Calculated properties

## NiAs-type PtSb (P63/mmc), (10-11) surface, ending in half a plane of Pt over Sb
r2SCAN meta-GGA results
isotropic surface stress f (tensile positive): 0.4 N/m

## Tl3B3S10 (P-1), (101) slab, terminated by Tl over 2 Tl
r2SCAN meta-GGA results
isotropic surface stress f (tensile positive): 0.2 N/m

## Sb (Pm-3m), (110) surface, ending in Sb over Sb
r2SCAN+rVV10 results
isotropic surface stress f (tensile positive): 0.6 N/m

## PtNp (Cmcm), (001) slab, terminated by PtNp over PtNp
r2SCAN meta-GGA results
isotropic surface stress f (tensile positive): 0.9 N/m

## Ga2PdY (Cmcm), (010) slab, terminated by Pd over 2 Ga
r2SCAN meta-GGA results
isotropic surface stress f (tensile positive): 0.8 N/m

## KEuPdO3 (C2/m), (001) surface, ending in K over O
r2SCAN meta-GGA results
isotropic surface stress f (tensile positive): 0.1 N/m

## FeB-type CuLa, (101) slab, terminated by La over La and Cu
r2SCAN meta-GGA results
isotropic surface stress f (tensile positive): 1.4 N/m

## W2TiAlO8 (P-1), (100) slab, terminated by 3 O over O
r2SCAN+U results
isotropic surface stress f (tensile positive): 1.6 N/m

## PdO2 (P42/mnm), (001) surface, ending in PdO2 over PdO2
r2SCAN meta-GGA results
isotropic surface stress f (tensile positive): 1.1 N/m

## In2CuAgSe4 (I-42m), (102) slab, terminated by Se over AgCuIn2Se2
r2SCAN+rVV10 results
isotropic surface stress f (tensile positive): 0.5 N/m

## Al20Cr2Ce (Fd-3m), (110) slab, terminated by half a layer of CrAl over 2 Al
r2SCAN meta-GGA results
isotropic surface stress f (tensile positive): 2.0 N/m

## OsBr4 (Pbca), (011) slab, terminated by Br (out of OsBr3) over Br (out of OsBr3), OsBr2 (out of OsBr3), Br, OsBr2 (out of OsBr3) and Br
r2SCAN+rVV10 results
isotropic surface stress f (tensile positive): 0.0 N/m

## Ga2CuAgO4 (P-6m2), (11-20) slab, terminated by Ga2CuAgO4 over Ga2CuAgO4
r2SCAN meta-GGA results
isotropic surface stress f (tensile positive): 0.8 N/m

## PtCaSi (Pnma), (100) slab, terminated by half a layer of Ca over half a layer of Ca and Si
r2SCAN meta-GGA results
isotropic surface stress f (tensile positive): 2.1 N/m

## GaPtNd (Pnma), (101) slab, terminated by NdPt over Nd
r2SCAN meta-GGA results
isotropic surface stress f (tensile positive): 1.0 N/m

## Ta (Im-3m), (100) surface, ending in Ta over Ta
r2SCAN meta-GGA results
isotropic surface stress f (tensile positive): 1.6 N/m